PET-MAD-S 1.6 (machine-learned potential) predicts that Ga3 S1 Sb1 Se4 Te1 [Cm, #8] (remark: doubtful: the cell and its end members may not have kept one structure) has an enthalpy of mixing ΔH_mix from the Cm end members SbGa3Se4Te2 and SbGa3Se4S2 of 22.35 meV atom⁻¹.